C on S's site next to N on S's site in 2H-MoS2 (space group P63/mmc) (2H polytype, at the measured lattice, charge -1, C3v symmetry) was studied in r2SCAN meta-GGA, where its bond length r(C–N) in the defect centre equals 1.569 Å and its total spin magnetic moment equals 0 μ_B.